- Na3Ag2AuC6 [C2/m]: HSE mean bond length at the Ag site for 2-fold coordination 2.046 Å
- La2Cu7AgSi4 [Cm]: r²SCAN mean bond length at the Ag site for 2-fold coordination 2.562 Å, mean bond length at the Cu site for 2-fold coordination 2.388 Å
- AgBO2 [C2/c]: HSE06+D3 mean bond length at the Ag site for 2-fold coordination 2.178 Å